DFT results

Task: estimate the PBEsol on HSE06 geometries result for lithium at an interstitial site complexed with hafnium-site titanium (Li_i–Ti_Hf) in baddeleyite-type hafnium dioxide (charge 0, spin 1/2, about C1 symmetry, nucleus: Hf with 7 O at 2.06 to 2.26 Å, 3.39 Å from the atom with the most spin) (remark: hardly checked against measurements for such a metal; the isotropic part lacks core polarization).
Answer: isotropic component of the ¹⁷⁷Hf hyperfine tensor 8.83 MHz and ¹⁷⁷Hf dipolar HFC A_dip (A∥ = A_iso + 2A_dip) 0.30 MHz